r²SCAN predicts that Ba₂CaRuSb₃ (barium calcium ruthenium antimonide) [P1̄, No. 2] has a formation energy of -0.91 eV/atom.